Q: What does Boltzmann equation in r2SCAN+U give for MnF4 (manganese tetrafluoride) [P4332, #212] (temperature: 300) (remark: without scattering by spins)?
A: The average κ_lat (r2SCAN+U, 300 K) is 1.37 W/(m K) and the r2SCAN+U BTE phonon thermal conductivity κph in the direction of poorest heat conduction at 300 K is 1.37 W/(m K).

Q: What does Boltzmann equation in r2SCAN+U give for Co3BiLi2O8 [R-3m, #166]?
A: The average κ_lat (r2SCAN+U, 300 K) is 24.83 W/(m K).

Q: What does Boltzmann equation in r2SCAN+U give for Ni3MgNa2O8 [R-3m, #166] (temperature: 300)?
A: The average κ_lat (r2SCAN+U, 300 K) is 14.61 W/(m K), the r2SCAN+U BTE phonon thermal conductivity κph in the direction of poorest heat conduction at 300 K is 4.18 W/(m K), the κL,max/κL,min at 300 K from the r²SCAN+U phonon BTE is 4.74, the average phonon linewidth-to-frequency ratio at 300 K from the Boltzmann transport equation with r2SCAN+U is 0.9 % and the relative contribution of phonon coherences to the lattice thermal conductivity at 300 K (BTE, r2SCAN+U) is 3 %.

Task: estimate the Boltzmann equation in r2SCAN+U result for InAlMoO6 [P321] (temperature: 300).
Answer: average κ_lat (r2SCAN+U, 300 K) 4.38 W/(m K), r2SCAN+U BTE phonon thermal conductivity κph in the direction of poorest heat conduction at 300 K 4.24 W/(m K), κL,max/κL,min at 300 K from the r²SCAN+U phonon BTE 1.10, mode-averaged phonon linewidth normalized by frequency at 300 K in r2SCAN with a Hubbard U correction 2.5 % and relative contribution of phonon coherences to the lattice thermal conductivity at 300 K (BTE, r2SCAN+U) 14 %